Calculated properties

Formula  Case  Theory  Remark  Result
the gas-phase reaction HfCpCl3 + SiH(OSiH3)3 → Hf(Si(OSiH3)3)Cl3 + CpH  second reactant: a molecular model of a hydride; surface modeled: silica  ωB97X-D3(BJ)  the new group bends back onto the metal, which a surface may not allow  Δ$_{r}$S(298 K, 1 bar) 4.0 J/(mol K); ΔZPE of reaction -0.7 kJ/mol
anatase TiO$_{2}$(101) after fluorination to 10.3 F nm⁻²  reaction Ti(acac)3* + F* + Sn(acac)2(g) → Ti(acac)4* + SnF(acac)(g) at a top Ti atom (originally bonded to 4 O and 2 F), 1.16 nm² cell  ωB97M-V//r2SCAN+rVV10  not checked against measurements; a state may be metastable; crowded by its periodic images  energy change on ligand uptake 0.53 eV